BLYP predicts that Pd₄TaMg₃ (P4/mmm, tetragonal) has an electronic DOS in a window of about ±0.2 eV centered on the Fermi energy of 0.428 states/eV per atom. hybrid DFT (HSE06) gives TiFe3Al2 (P4/mmm) an electronic DOS in a window of about ±0.2 eV centered on the Fermi energy of 0.160 states/eV per atom, a spin polarization near the Fermi level of -13.00 % and a largest local spin magnetic moment μ_spin of 2.603 Bohr magnetons. DFT (r2SCAN) gives NbTi₃Si₂ (Cmmm, orthorhombic) an electronic DOS in a window of about ±0.2 eV centered on the Fermi energy of 0.739 states/eV per atom, a polarization-averaged intraband plasma energy of 3.492 eV and an orientationally averaged ρλ figure of merit of 13.17 10⁻¹⁶ Ω m². DFT (r2SCAN) predicts that GaNiLa₂ (Amm2, orthorhombic) has an electronic DOS in a window of about ±0.2 eV centered on the Fermi energy of 0.955 states/eV per atom and a ⟨v_F⟩ of 2.863 10⁵ m/s.